Compound, Symmetry, Case, Method, Remark, Electron affinity [eV]
SrHI, -, "point defect S_I in a sheet, on 1 of 8 sublattice sites", DFT (r2SCAN), doubtful, 5.87
MgHg₂Zn₂Se₅, #119, "(100)-oriented surface, 4.2 Å thick film", r2SCAN+D4, -, 3.79
MgLa₂HfO₆, -, "(11-20)-oriented slab, ~11 Å thick", HSEsol+SOC, -, 1.60
CaMnCl₆, -, ultrathin sheet, hybrid DFT (HSE06), -, 5.94
Ag2CdI4, I-42m, "(101) surface, 17.0 Å film", DFT (PBEsol), -, 3.95
LaZnSi, I-4m2, "(100) surface, 4.2 Å film", r2SCAN+SOC, -, 2.79
In₂Al₃P₃As₂, #8, "(010)-oriented surface, 6.1 Å thick film", SOGGA, -, 4.87
InGa₂B₂Sb₅, #160, "(11-20)-oriented surface, 8.2 Å thick film", DFT-LDA, -, 4.39
At₂Br, #5, "ultrathin sheet, 1L nanosheet", r2SCAN+D3(BJ), -, 4.78
SrThBr6, -, "S substituting for Br (next to 2 Th) in a sheet, 1 in 24", DFT (PBEsol), doubtful, 6.24
CoTeO₃, #62, "(001)-oriented surface, 7.9 Å thick film", r2SCAN+rVV10, not the ground state, 4.01
Li₃LaAs₂, #164, "(10-10)-oriented surface, 14.9 Å thick film", DFT (r2SCAN), -, 3.37
Mg2Cd2S3Se, Cm, "(010) surface, 8.2 Å film", DFT (r2SCAN), -, 3.58
Cs₄TlCl₅, #79, "(110)-oriented surface, 22.7 Å thick film", hybrid DFT (HSE06), -, 0.68
MgTl₂Cl₄, #12, "(110)-oriented surface, 10.8 Å thick film", MS0, -, 2.38
Sn₂InSbSe₅, #36, "ultrathin sheet, 2 ML", r2SCAN+rVV10, -, 3.72